Simulation summary

substrate-free 1L 2H-MoSe2 containing an intralayer Si interstitial by r2SCAN+rVV10 (remark: the same atoms are lower as another defect; not checked against measurements) → binding energy of the free neutral atom to the sheet (positive if bound) 1.60 eV
adsorbed CH on the (111) surface of molybdenum, 1.2 nm² of surface per periodic cell by r2SCAN+rVV10//rev-vdW-DF2 (remark: the surface itself rearranges; at best metastable in rev-vdW-DF2; lies above a mixture of thinner and denser layers in rev-vdW-DF2) → average formation energy per adsorbed species at 9.2 per square nanometre, relative to CH4 and H2 in the gas phase 0.86 eV